First-principles data

Cd$_6$S$_5$Te [Cm, No. 8] was studied in Stillinger-Weber (force field), where its shear modulus (Hill average) equals 36.10 GPa, its Young's modulus (Hill average) equals 89.70 GPa, its Poisson's ratio (Hill average) equals 0.242, its longitudinal speed of sound in a polycrystal equals 4.571 km/s, its transverse speed of sound in a polycrystal equals 2.666 km/s and its elastic Debye temperature equals 296.4 K.
Ag6TeO6 [R-3] was studied in MACE-MPA-0 (machine-learned potential), where its formation energy equals -0.5 eV per atom.
Within LDA, CdAlPS [R3m, No. 160] is found to have an elastic Debye temperature of 345.2 K.
MoPt [Amm2] was studied in MACE-MPA-0 (machine-learned potential), where its lowest optical phonon at the zone centre (negative if imaginary) equals 73.47 cm⁻¹.
Within AM05, cubic antiperovskite Sr$_3$PbO (-1% (110) biaxial strain) (remark: without LO-TO splitting) is found to have a highest zone-center phonon of 269 cm⁻¹.
Within HSE06, ordered Cd$_{0.8}$Zn$_{0.2}$S$_{0.8}$Te$_{0.2}$ [Imm2, No. 44] is found to have a computed band gap of 1.3 eV.
Within HSE06, YScO$_4$ [Cm, No. 8] (under 3 GPa pressure) is found to have a longest distance from Y to its first shell of neighbours of 2.358 Å and a change in volume of -1.669 %.
Ga5AlP6 [P3m1] was studied in r²SCAN+rVV10, where its volume equals 20 Å³ per atom.
ordered GaSe$_{0.75}$S$_{1.25}$ [P1, No. 1] (+1.2% (001) biaxial strain) was studied in LDA, where its volume equals 22 Å³ per atom.
AuAg$_3$ [I4/mmm, No. 139] (-2% (001) biaxial strain) was studied in EAM (force field), where its volume equals 17 Å³ per atom.
Within PET-OMAD-S (machine-learned potential), V$_4$Au [I4/m, No. 87] (constrained to the Ta$_4$Au lattice) is found to have a lowest optical phonon at the zone centre (negative if imaginary) of 70.55 cm⁻¹.
Within LAK, CoSn [P6$_3$/mmc, No. 194] is found to have a density of states within about 0.2 eV of the Fermi level of 0.834 states/eV per atom and a mean Fermi velocity of 3.485 10⁵ m/s.